- substitutional N on an O site near the amorphous HfO2/amorphous InGa3Zn2O8 interface, 0.1 Å into the amorphous InGa3Zn2O8 from interface 1, at a site bonded to 2 Hf + 1 In: hybrid DFT (HSE06) (remark: one site in one model; a metastable level; the glass itself may hold the carrier; includes a wider rearrangement of the stack; not converged with the cell's size; this method missed its lab check) (0/-1) charge transition level above the a-InGa3Zn2O8 VBM 2.16 eV, depth of the (0/-1) defect level below the conduction band edge of amorphous InGa3Zn2O8 0.70 eV, (0/-1) charge transition level above the a-HfO2 VBM 1.61 eV, depth of the (0/-1) defect level below the conduction band edge of amorphous HfO2 3.95 eV
- O-site C with added H close to the a-Al2O3/a-InGa3Zn2O8 interface, 5.9 Å into the amorphous InGa3Zn2O8 from interface 1: DFT (r2SCAN) (remark: one site in one model; a metastable level in HSE06; the glass itself may hold the carrier; the passivant doesn't stay bonded at the defect; includes a wider rearrangement of the stack; the same calculation in HSE06 missed its lab check) (+4/+3) charge transition level above the a-InGa3Zn2O8 VBM 0.28 eV